DFT results

ordered In₀.₇₅Ga₀.₂₅Se (Cmmm, #65) by PBEsol => formation energy -0.42 eV/atom
WReS₂Te₂ (P3m1, #156) by rVV10 => formation energy -0.19 eV/atom